First-principles data

## bond-breaking step that turns adsorbed CHNH2 into adsorbed CNH2 plus hydrogen adatom on Al/Rh-terminated RhAl(110)
harmonic transition-state theory on RPBE//rev-vdW-DF2 results
log10 k_f(200 °C) in s⁻¹: 6.1
log10 k_f(300 °C) in s⁻¹: 7.3
log10 k_f(400 °C) in s⁻¹: 8.2
lg(k_rev/s⁻¹) at 300 °C, site-normalised, unit coverages: 5.1

## Mo(110), with half a layer of O in threefold hollows (2×1), surface Mo atom (bonded to 2 O and 10 Mo, and to O of the adsorbate; 1.1 Å below the adsorbate-free surface's top heavy atom) beside intact adsorbed tBuCOOH, coverage 0.89 per nm²
r²SCAN ΔSCF on r²SCAN+rVV10 geometries results
remark: its lab check passed, but had no case like this
E_B(Mo 3d5/2) (E_F = 0, calibrated to one experimental line): 228.39 eV
Mo 3d5/2 binding energy shift relative to the substrate peak: 0.50 eV
initial-state contribution to the Mo 3d5/2 core-level shift relative to the substrate peak: 0.58 eV
Mo 3d5/2 XPS shift due to final-state effects, measured from the substrate's own peak: -0.08 eV